DD-PBE0 on HSE06 geometries predicts that a Cu substitutional on Ti (Cu(Ti)) in rutile titanium(IV) oxide (charge +2, spin 5/2, about C1 symmetry, nucleus: Ti with 6 O at 1.82 to 2.13 Å, 3.19 Å from the atom with the most spin) (remark: hardly checked against measurements for such a metal; a lower, rearranged state exists) has an isotropic HFCC of titanium-47 of 1.38 MHz and an anisotropic HFCC b(⁴⁷Ti) in A∥ = A_iso + 2b of -0.05 MHz.

DD-PBE0 on HSE06 geometries predicts that a Ti substitutional on Sn (Ti(Sn)) in rutile tin(IV) oxide (space group P42/mnm, #136) (charge +1, spin 1/2, about C2v symmetry, nucleus: Ti with 6 O at 1.85 to 2.21 Å, part of the defect, 2.21 Å from the atom with the most spin) (remark: transition-metal guests' couplings missed their lab check) has an isotropic HFCC of titanium-47 of 2.31 MHz and an anisotropic HFCC b(⁴⁷Ti) in A∥ = A_iso + 2b of -0.11 MHz.

PBEsol on HSE06 geometries predicts that a Cu substitutional on Ti (Cu(Ti)) in antiferrodistortive strontium titanium trioxide (charge -1, spin 1, about C1 symmetry, nucleus: Ti with 6 O at 1.91 to 2.01 Å, 3.9 Å from the atom with the most spin, mean of 3 alike) (remark: hardly checked against measurements for such a metal; some of the distortion may be the host's own) has an isotropic HFCC of titanium-47 of -4.01 MHz and an anisotropic HFCC b(⁴⁷Ti) in A∥ = A_iso + 2b of -1.07 MHz.

r2SCAN on HSE06 geometries gives a Ti substitutional on Hf (Ti(Hf)) in monoclinic hafnium(IV) oxide (charge -2, spin 1, about C1 symmetry, nucleus: Ti with 7 O at 2.14 to 2.34 Å, part of the defect and with the most spin) (remark: transition-metal guests' couplings missed their lab check; much of the isotropic part may be the PAW potential's error; the orbital term is left out, and may be large; in a test radical the isotropic part was over 25% off the all-electron value) an isotropic HFCC of titanium-47 of 20.3 MHz.

HSE06 gives a Ti substitutional on Zr (Ti(Zr)) in monoclinic zirconium(IV) oxide (charge +1, spin 1/2, about C1 symmetry, nucleus: Ti with 7 O at 1.86 to 2.29 Å, part of the defect, 2.07 Å from the atom with the most spin) (remark: transition-metal guests' couplings missed their lab check; a lower, rearranged state exists; much of the isotropic part may be the PAW potential's error; the orbital term is left out, and may be large) an isotropic HFCC of titanium-47 of 3.26 MHz.